Formula; Symmetry; Method; Remark; Directionally averaged hole effective mass (harmonic mean) [m₀]
CaMg2Sb2; P-3m1; DFT-LDA; -; 0.209
Li2TlAsS4; I-42m; r2SCAN+rVV10; doubtful; 0.723